First-principles data

Within r²SCAN, manganese substituting for copper at the coincidence interface of Al-terminated θ-phase CuAl2(001) with TiN(001) (areal solute density 1/0.72 nm⁻², commensurate 1:4 surface cells, θ = 0°, ε(TiN) = 0.3%, 0.3%) (remark: not checked against measurements; an idealized interface, with no sites tried inside the TiN) is found to have a free-surface segregation energy from a substitutional site in bulk CuAl2 (negative if bound) (solute on the TiN fracture surface) of 2.71 eV.